DFT results

DFT-r2SCAN gives RhPtNiAl3 (P4mm) a volume of 13.1 Å³/atom.

DFT-HSE06 predicts that the (11-20) surface of SrAs (P-6m2) (9.6 Å film) (remark: doubtful: this k-mesh is coarse for a metal) has an ionization energy of 2.53 eV.

DFT-HSE06 predicts that Sc2Co3RhSn2 (Fmmm) has a Poisson's ratio ν_H in the Hill approximation of 0.229, an aggregate compressional wave velocity V_P of 5.007 km/s, a transverse sound velocity v_t of the polycrystalline aggregate of 2.967 km/s and a θ_D^el of 389.3 K.

DFT-r2SCAN predicts that a neutral native zirconium interstitial in HfZr2TiO8 (P-42m) (supercell of 24 atoms) has a maximum change in position of a host atom of 0.144 angstrom.

optB88-vdW predicts that the (001) surface of Cr2Co (I4/mmm) (d_slab = 11.1 Å) (remark: doubtful: it includes the strain energy of another functional's geometry) has a specific surface energy of 3.65 J m-2.

MS1 predicts that La4PdPSeS (P2/m) has a formation energy of -1.66 eV atom⁻¹.

DFT-HSE06 predicts that the (101) surface of Cr2Rh3Zn (P4/mmm) (5.7 Å film) has a magnetization M of 1.17 μB per atom.

r²SCAN+rVV10 predicts that neutral sulfur on the selenium site (site 2 of 2) in Pb5S2Se2Te (Cm) (supercell of 30 atoms) has a computed largest eigenvalue gap in the neighborhood of the Fermi level of 0.782 eV and a computed occupied-unoccupied gap of 0.782 eV.

DFT-r2SCAN gives Ag3Al5 (P2/m) a unit-cell parameter a of 6.651 angstrom, a unit-cell parameter b of 2.988 angstrom and a unit-cell edge length c of 6.945 angstrom.

TM gives the (101) surface of Fe3Pt2 (I4/mmm) (d_slab = 7.9 Å) a near-Fermi-level density of states (DOS, window half-width ≈ 0.2 eV) of 0.846 states/eV per atom, a spin polarisation in the vicinity of the Fermi level of -58.86 % and a maximum site-projected spin moment of 3.151 Bohr magnetons.

rSCAN gives the (001) surface of Ge2Si3 (C2/c) (15.5 Å film, hydrogen-capped) an ionization energy of 4.78 eV.

DFT-PBEsol gives yttrium incorporated on the calcium sublattice in Ca2PtAu (Fm-3m) (1/16 substitution) a near-Fermi-level density of states (DOS, window half-width ≈ 0.4 eV) of 0.466 states/eV per atom.